Within DFT-LDA, monoclinic Sr<sub>4</sub>Ni<sub>3</sub>PdIn<sub>4</sub> (Pm, No. 6) (remark: doubtful: it includes the strain energy of another functional's geometry) is found to have a ΔH<sub>f</sub> of -0.31 eV per atom.
tetragonal La<sub>2</sub>PdPtGe<sub>2</sub>N<sub>2</sub> (P-4m2, No. 115) was studied in LAK (remark: doubtful: it includes the strain energy of another functional's geometry), where its ΔH<sub>f</sub> equals -1.01 eV per atom.
orthorhombic Bi<sub>2</sub>Al<sub>3</sub>P<sub>3</sub>S<sub>3</sub> (Pmm2, No. 25) was studied in AM05 (remark: doubtful: it includes the strain energy of another functional's geometry), where its ΔH<sub>f</sub> equals -0.29 eV per atom.
Within hybrid DFT (HSE06), cubic Cr<sub>3</sub>Au (Pm-3n, No. 223) is found to have a ΔH<sub>f</sub> of 1.32 eV per atom.